Computed values

| Compound | Case | Theory | Remark | Result |
|---|---|---|---|---|
| reaction Ru(PhEt)(chd)* → Ru(cyclo[C(CH2CH2)CHCHCHCHCH])(chd)* + H* on Ru(10-15) precovered with 5.9 CO per nm² | 1.69 nm² cell, PhEt: ethylbenzene, chd: 1,3-cyclohexadiene | harmonic transition-state theory on r²SCAN+rVV10//rev-vdW-DF2 | the same calculation in rev-vdW-DF2 missed its lab check on clean surfaces' barriers; a bond is so stretched that an adsorbate may be little more than its pieces; an adsorbate's ring lies on the surface, and has nearly left its metal; may be too fast, as any rise to the separated fragments isn't counted | log10 of the forward rate constant in s⁻¹ at 200 °C 5.2; log10 of the forward rate constant in s⁻¹ at 300 °C 6.5; log10 of the forward rate constant in s⁻¹ at 400 °C 7.4 |
| interstitial H in amorphous SnO2 | 156-atom sample no. 1 | DD-PBE0 | a learned potential made the glass; the activation energy is too high, to judge by measurements on In-Ga-Zn oxides | activation energy for long-range migration out of the deepest trap site, charge +1 1.38 eV |
| unpassivated (110) face of rutile-structured GeO2 | ordered monolayer of the alcohol C12H26O (R-OH → RO* + H*, R = dodecyl, H* on a surface anion), areal density 4.2 nm⁻², 3-molecule supercell | BEEF-vdW on rev-vdW-DF2 geometries | this kind of calculation missed its lab check; sensitive to the slab's thickness; such changes were mostly too negative; protons moved, so the layer isn't quite the equation's product | work function change upon coating (vacuum level shift, no band bending) -2.18 eV |
| bare Ta(110) surface | Cl atom (in Cl4Ta; bonded to Ta, and to Ta of the surface; one of 2 alike) of the adsorbed product of the step TaCl5 → TaCl4* + Cl*, θ = 0.81 nm⁻² | PBEsol ΔSCF on r²SCAN+rVV10 geometries | its lab check passed, but had no case like this; the product may have lower forms | binding energy of the Cl 2p3/2 photoemission line (zero at the Fermi level, calibrated using one measured line) 199.23 eV |
| a free-standing (001) film of 6 cation layers cut from monoclinic (P21/c) Hf0.5Zr0.5O2 | Hf and Zr in alternate planes, 2×1 cell, bare, doped with 2 Lu for Hf and 1 O vacancy per 53 Å² cell, dopants in the outermost cation layer at the face with the lower vacuum level before doping | one-shot HSE06 on r²SCAN+rVV10 orbitals and geometries | not checked against measurements | Lu substitution energy, bixbyite-structure Lu2O3 consumed and monoclinic HfO2 produced 0.053 eV per Lu |
| Zn2SiO4 glass | reaction Zn-O + HF → Zn-F + H-O of one molecule with one Zn-O bond, one typical site: 1.95 Å bond, attacked Zn with 4 O neighbors, leaving O with 1 Si and 2 Zn neighbors, angles to the bond 109° and 135° | rev-vdW-DF2 on r²SCAN+rVV10 geometries | the same calculation in r2SCAN+rVV10 missed its lab check on reaction energies; a learned potential made the glass; other bonds change too; the search is unsure in glasses with a metal; the attacked bond doesn't fully break | product-state energy with the free molecule plus empty glass as the zero of energy (negative = more stable) 0.55 eV |
| Si0.5Ge0.5(100)-(2×1), with one H on each dimer atom | etch step F2(g) → 2 F (together on its neighbour Si), with the surface's Ge-Si and Si-H parted, and Ge-H formed (the first reaction of F2 near the Ge-Si dimer bond of (*Si)2(*SiH)GeH), four-coordinate germanium site, initial bond distances 1.54 Å to hydrogen and 2.40, 2.41 and 2.44 Å to silicon, 1.22 nm² cell | HSE06-D3(BJ)//r²SCAN+rVV10 | not checked against measurements; one random arrangement of the alloy; other bonds change too | reaction energy ΔEr from the isolated reactants to the product -7.31 eV |
| dissociation of adsorbed SiBrCl3 into adsorbed SiBrCl2 and adsorbed Cl on the Si-terminated (021) surface of ZrSi2 (c < a < b setting) | - | harmonic transition-state theory on rev-vdW-DF2 | this method missed its lab check on barriers; DFT didn't follow the whole path | log10 of the forward rate constant in s⁻¹ at 200 °C 10.1; log10 of the forward rate constant in s⁻¹ at 300 °C 10.5; log10 of the forward rate constant in s⁻¹ at 400 °C 10.8; log10(k_rev/s⁻¹) at 300 °C, per site at unit coverages -4.4; log10 of the reactive sticking probability at 300 °C -2.9 |
| orthorhombic Pca2₁ Hf0.5Zr0.5O2 | ε = +3% (biaxial), (011) film, Hf16Zr16O64 SQS supercell, uniform P reversal along the tetragonal-mediated path | HSE06 on r²SCAN+rVV10 geometries | the tetragonal structure is distorted | calculated electronic band gap (at the transition state) 6.06 eV |
| Cu_6/InP(110) (clean surface) | - | r²SCAN+rVV10 | this method missed its lab check; reactions weren't searched for, so a lower one may exist | ΔE (surface-bond-breaking vs lowest-energy intact configuration) -2.33 eV |
| one Si atom on free-standing graphene with a single C vacancy whose 3 rim atoms are replaced by N | permeation TS | r²SCAN+rVV10 | - | net spin magnetic moment μs 1 Bohr magnetons |
| wurtzite aluminum nitride | defect pair of an interstitial H atom and substitutional Sc on the Al site, charge 0, spin 1/2, about Cs symmetry, nucleus: N with 3 Al at 1.87 to 1.88 Å, 1 Sc at 2.11 Å and 1 H at 2.15 Å, 2.15 Å from the atom with the most spin | HSE | this charge is never the stable one | ¹⁴N principal hyperfine coupling constant (smallest in magnitude) 6.50 MHz; ¹⁴N principal hyperfine coupling constant (middle by magnitude) 6.55 MHz; principal ¹⁴N hyperfine coupling constant of largest magnitude 17.7 MHz; core-polarization contribution to the ¹⁴N isotropic hyperfine coupling constant -3.37 MHz |